Te in R-3 by HSE06 + spin-orbit coupling -> undoped conductivity σ divided by scattering time τ at 600 K 0.014 ×10¹⁸ per Ω m s, undoped conductivity σ divided by scattering time τ at 900 K 0.34 ×10¹⁸ per Ω m s